Compound  Symmetry  Theory  Remark  Hole mass (harmonic mean over directions) [m_e]
tetragonal Cs2K3CuO2Te  P-4m2  r2SCAN meta-GGA  doubtful  2.262